formula; symmetry; system; method; result
Hf3MoC2Si2; #156; -; PET-OMat-S (machine-learned potential); mean atomic volume 14.8 Å³ per atom
Ca2GeTe2F2; #115; -; PBEsol+SOC; heat of formation -2.06 eV/atom
Mg2BeHgTe4; #111; -; PBEsol; heat of formation -0.50 eV/atom
WFe5; P-62m; on the lattice of WNi5; PBEsol; lowest q = 0 optical phonon frequency ν_opt (minus sign if imaginary) 147.2 cm-1